alpha-SnO [P4/nmm], Y on Sn's site next to interstitial H, charge 0, C4v symmetry, local vibrational mode: the 2nd highest of 2, a bend or wag of H across its bond to Y, 2-fold degenerate by PBEsol at r2SCAN's lattice → harmonic vibrational frequency 585 cm^-1
a-Si3N4 with 4.3 NH2/nm² and 4.3 NH/nm², reaction N-H* + MoO2Cl2 → N-MoO2Cl* + HCl at a full inhibitor layer of butanoic acid (bound by nPrCOOH + NH2* → C4H7O2* + NH3; 4.3 per nm²), 1.16 nm² cell by r2SCAN+rVV10 (remark: one patch of a glass that a learned potential made; the slab has a lower form) → H–Cl distance of the forming or breaking bond in the activated complex 1.46 Å, Mo–N distance of the forming or breaking bond in the activated complex 1.98 Å, N–H distance of the forming or breaking bond in the activated complex 1.42 Å, Mo–Cl distance of the forming or breaking bond in the activated complex 3.17 Å
decomposition of adsorbed BN to B and N adatoms over Ru/Si-terminated RuSi(110) (CsCl prototype) by harmonic transition-state theory on RPBE//rev-vdW-DF2 (remark: the surface itself rearranges; only an estimate, as no saddle converged) → 200 °C forward rate constant, log10(k/s⁻¹) -3.5, 300 °C forward rate constant, log10(k/s⁻¹) -0.7, 400 °C forward rate constant, log10(k/s⁻¹) 1.3, common logarithm of the rate constant of the back reaction in s⁻¹ per site, at 300 °C and unit coverages 8.9
amorphous SiO2 with 4.1 OH per 100 Å² of surface, H2O adsorbed on a full inhibitor layer of bis(dimethylamino)dimethylsilane (bound by SiMe2(NMe2)2 + H* → SiC4H12N* + C2H7N; 2.1 per nm²), 1.45 nm² cell, gas at 10 Pa by transition-state theory on r2SCAN+rVV10 (remark: this method missed its lab check on layers' densities and losses; one patch of a glass that a learned potential made; the slab has a lower form) → log10 of the equilibrium fractional coverage of the molecular (non-dissociated) precursor state at 250 °C, ignoring its reactions -6.0
the gas-phase dissociative electron attachment e⁻ + YCl3(C2H4) → YCl3⁻ + C2H4 by B2GP-PLYP-D3(BJ)//ωB97X-D3(BJ) (remark: not checked against measurements) → thermodynamic threshold (T = 0 K) -0.66 eV
perovskite SrTiO3 supercell of 4 formula units with 1 Ti replaced by Sc and another 1 by Nb, lowest arrangement found, stress-free, space group P1 by GGA-PBEsol (remark: not checked against measurements) → min. optical phonon freq. at Γ (20 atoms/cell, no NAC) 31 cm^-1, max. optical phonon freq. at Γ (20-atom cell, no NAC) 818 cm^-1
non-crystalline In–Ga–Zn oxide with [In]:[Ga]:[Zn] = 3:1:2, In atom (bonded to 5 O; to 6 O without the defect; 3.59 Å from the defect) at an O vacancy (charge +2; the missing O was bonded to 3 In and 1 Zn; nearest metals Zn at 1.9 Å, In at 2.3 Å, In at 2.4 Å, In at 2.6 Å and In at 3.4 Å) by r²SCAN (remark: not checked against measurements; a learned potential made the glass; includes a lasting rearrangement of the glass; without the cell's charged background, about 0.2 eV higher per unit of positive charge; with the core hole its sign may differ) → initial-state In 1s core-level shift (CLS) from the mean In binding energy in the defect-free film 0.10 eV, initial-state In 1s core-level binding energy shift relative to the same atom in the defect-free structure -0.05 eV
gaseous Ru(OAc)2, name: bis(acetato)ruthenium by ωB97M-V//ωB97X-D3(BJ) → Ru 4d contribution to the orbital occupied by the extra electron at the optimized anion geometry 72 %, Ru 5s contribution to the orbital occupied by the extra electron at the optimized anion geometry 24 %, RMS radius of the excess-electron orbital in the relaxed anion 1.5 Å
initially bare TiN(100), then modified (N replaced by 3 Cl: 1.4 per nm²), recoil ejection of Cl from the surface, kick along the outward normal to the Cl atom, which has 4 Cl-Ti bonds to the surface and lies 0.95 Å below the highest atom, 0.71 nm² cell at 0 K by r2SCAN molecular dynamics (remark: not checked against measurements; the fragment may still share charge with the slab where its flight was stopped) → critical recoil energy 4.71 eV, ratio of the recoil energy threshold to the removal energy with atoms held fixed 1.03
the aqueous cleavage of the Si-N bond of Si(NH2)(OH)2-N(SiH3)2 (a cluster model of silicon nitride) by water (helped by H3PO4), 3 further explicit waters, etchant at 1 mol/L, associative path by ωB97M-V/SMD//B3LYP-D4 (remark: this method missed its lab check; ωB97M-V's Si-N barriers are far below those from measured etch rates) → overall free-energy barrier ΔG‡ (25 °C, largest climb from the reactants or any earlier minimum) 27.0 kJ/mol, log10 of the reaction rate per bond in 1/s from the Eyring equation at 25 °C with 1 M etchant 8.1, Eyring log(k2/M⁻¹ s⁻¹) per bond at 25 °C and infinite dilution 9.3
InGaZnO4 (IGZO) [P2/m, monoclinic], Ga-vacancy pair (Ga(Zn)–v(In)), Ga and Zn ordered in rows, charge -1, spin 1/2, on the In site with 6 O at a mean 2.19 Å, about Cs symmetry, nucleus: Ga with 5 O at 1.87 to 2.17 Å, 3.7 Å from the atom with the most spin, mean of 2 alike by PBEsol on HSE06 geometries (remark: the isotropic part lacks core polarization) → Fermi contact term for ⁶⁹Ga -8.17 MHz, axial hyperfine coupling constant b of ⁶⁹Ga (with A∥ = a + 2b) 0.23 MHz
Si(100)-(2×1), with one H on each dimer atom, etch step (*Ge)(*Si)(*SiH)SiH + HCl(g) → (*Ge)(*SiH)SiHCl + *SiH (HCl breaking the Si-Si back bond; Ge in place of one of the site's Si neighbours), 1.18 nm² cell by r2SCAN+rVV10 → ΔZPE_ads (before reaction) 0.03 eV
CH2CH_ads → C2H2_ads + H_ads on aluminum-terminated theta-phase CuAl2(001) by harmonic transition-state theory on rev-vdW-DF2 (remark: this method missed its lab check on barriers) → 200 °C forward rate constant, log10(k/s⁻¹) 1.7, 300 °C forward rate constant, log10(k/s⁻¹) 3.7, 400 °C forward rate constant, log10(k/s⁻¹) 5.2, common logarithm of the rate constant of the back reaction in s⁻¹ per site, at 300 °C and unit coverages 9.5
single Rh adatom on Rh(111) with the in-plane lattice compressed by 3% in both directions by transition-state theory on RPBE with PBEsol's prefactor (remark: not checked against measurements) → jump rate per path along the easiest diffusion direction at 25 °C 7.3e+09 s⁻¹, jump rate per path along the easiest diffusion direction at 100 °C 2.3e+10 s⁻¹, jump rate per path along the easiest diffusion direction at 250 °C 8.2e+10 s⁻¹
reaction Zr(OH)(g) → Zr(g) + OH(g) by r2SCAN-D4//ωB97X-D3(BJ) (remark: not checked against measurements; an atom's spin-orbit lowering may be too small) → BDE(0 K) 5.18 eV
aminated (001) surface of monoclinic HfO2 with bridging NH2 and OH densities of 3.8 and 3.8 nm⁻², respectively, reaction NH2* + BuSH → SBu* + NH3 (BuSH = butanethiol), 1.06 nm² cell by ωB97M-V//r2SCAN+rVV10 (remark: r2SCAN+rVV10 missed its lab check on barriers; the slab has a lower form) → ΔE‡ (from the adsorbed state) 0.69 eV, energy of the transition state with respect to the separated reactants -0.22 eV
reaction of adsorbed Si3H8 with adsorbed Br to form adsorbed SiH3SiH2SiH2 and adsorbed HBr on the Si-terminated (110) facet of Mo3Si by harmonic transition-state theory on rev-vdW-DF2 (remark: this method missed its lab check on barriers; an adsorbate has partly split) → common logarithm of the rate constant of the back reaction in s⁻¹ per site, at 300 °C and unit coverages 10.8
the reaction Co(CO)3(NO)(g) + Si2H6(g) → CoSi2(s) + 3 CO(g) + 3 H2(g) + NO(g) by optB88-vdW//rev-vdW-DF2 (remark: this method missed its lab check, putting depositions too far uphill) → reaction energy without zero-point or thermal corrections 2.16 eV, Gibbs free energy of reaction at 200 °C and 1 bar partial pressure of each gas -1.01 eV, Gibbs free energy of reaction at 300 °C and 1 bar partial pressure of each gas -1.61 eV, Gibbs free energy of reaction at 400 °C and 1 bar partial pressure of each gas -2.20 eV
supported Sb_5 cluster on a single layer of MoS2, unreacted with the surface by GGA-PBEsol (remark: the same calculation in r2SCAN+rVV10 missed its lab check) → energy of the heaped or upright form less the flat-lying form -1.01 eV
an extra Zr atom in amorphous Ta36Si14N50, relaxed from the largest voids, mean over sites by r²SCAN (remark: this method missed its lab check; a learned potential made the glass; the glass settled further at some sites; single hops understate the barrier to diffusion) → lowest single-hop migration barrier 1.95 eV, saddle-point energy of the lowest-barrier hop relative to bulk Zr 0.11 eV
CuCl2(001), reaction Cu* + 2 Cl* + 2 C2H6(g) → Cu vacancy + Cu(C2H5)2(g) + 2 HCl(g) at a top Cu atom (originally bonded to 4 Cl), 1.67 nm² cell by r2SCAN+rVV10 (remark: this method missed its lab check on which materials etch; a lower magnetic state may exist) → overall energy of reaction per atom etched 6.63 eV
a layer of atomic H on the Cu(111) surface, 9.9 H atoms/nm² by r2SCAN+rVV10 on rescaled rev-vdW-DF2 geometries (remark: the same calculation in rev-vdW-DF2 missed its lab check on pure metals) → mean adsorption energy per H atom (H taken from gaseous ½ H2, negative if exothermic) -0.33 eV
single copper atom substituted into the molybdenum lattice 1.4 Å beneath the (100) face by BEEF-vdW on rescaled rev-vdW-DF2 geometries (remark: the same calculation in rev-vdW-DF2 missed its lab check on pure metals) → substitutional energy of Cu at the Mo site (μ_Cu and μ_Mo from the pure solids) 1.26 eV, solute segregation energy (zero at the corresponding site 4.6 Å deep, negative where this site is more stable) -0.04 eV
wet-etch reaction in which liquid water breaks the Ge-Ge bond of germanium modeled as a GeH(GeH3)F-GeH3 cluster, 3 further explicit waters, in pure water, associative path by r2SCAN-D4/SMD//B3LYP-D4 (remark: this method missed its lab check; no saddle was found, so a constrained structure stands in for it; in ωB97M-V/SMD it lies below a neighboring minimum, so is no barrier from that side) → Gibbs free energy of the first transition state (Ge-O bond formation) relative to the separated reactants at 25 °C 20.7 kJ/mol
the reaction MoH2(Cp)* → MoH(Cp)* + H* on Si-terminated tetragonal MoSi2(112) by optB88-vdW//rev-vdW-DF2 (remark: this method puts whole depositions too far uphill) → ΔEr (each adsorbed species calculated separately) -1.00 eV
Nb(110) with 0.8 F per nm² on its terrace, etch step *NbF4 + *F → NbF5(g) (the Nb is an adatom, and takes F from the terrace), 1.23 nm² cell by RPBE//r2SCAN+rVV10 (remark: not checked against measurements; other bonds change too) → energy of reaction with the products at infinite separation 1.96 eV, ΔE to the adsorbed final state, prior to desorption 0.11 eV, E_des of the gaseous product 1.85 eV
third intermediate in the aqueous cleavage of the Ge-O bond of Ge(OH)2F-OGe(OH)3 (a cluster model of GeO2) by HF, 3 further explicit waters, etchant at 1 mol/L, associative path; at this point: adduct by B3LYP-D4/C-PCM → Ge–O(leaving group) distance 1.835 Å
breaking of the Si-N bond by H2F3⁻(aq) in SiN_x modeled as the cluster SiF3-NHSiH3, 3 further explicit waters, etchant at 1 mol/L, associative path by LC-ωPBE-D3(BJ)/SMD//B3LYP-D4 (remark: this method missed its lab check; ωB97M-V's Si-N barriers are far below those from measured etch rates) → overall free-energy barrier ΔG‡ (25 °C, largest climb from the reactants or any earlier minimum) 43.0 kJ/mol, log10 of the reaction rate per bond in 1/s from the Eyring equation at 25 °C with 1 M etchant 5.3
NH3-promoted Si–N hydrolysis of the silicon nitride model cluster SiF3-NHSiH3 in water, 3 further explicit waters, etchant at 1 mol/L, associative path by ωB97M-V/C-PCM//B3LYP-D4 (remark: this method missed its lab check; no saddle was found, so a constrained structure stands in for it) → Gibbs free energy of the first transition state (Si-O bond formation) relative to the separated reactants at 25 °C 33.3 kJ/mol
gaseous MoO(acac), name: (acetylacetonato)oxomolybdenum by B2GP-PLYP-D3(BJ)//ωB97X-D3(BJ) (remark: not checked against measurements; spin-contaminated) → VDE (anion) 0.95 eV
4H-silicon carbide [P63mc, hexagonal], As-H pair (As(Si)–H(i)), 4H polytype, charge 0, Cs symmetry by r²SCAN → mean H–Si distance (defect H to 3 Si neighbours) 1.804 Å, net spin magnetic moment 0 Bohr magnetons
one Al atom on free-standing monolayer 1H-MoS2 with two neighbouring S vacancies in the upper face by HSE06+rVV10 on r2SCAN+rVV10 geometries (remark: not checked against measurements) → crossing barrier from the upper face to the lower face, with the landed adatom as initial state 2.65 eV, activation energy for passing through the sheet from below, starting from the landing site 2.11 eV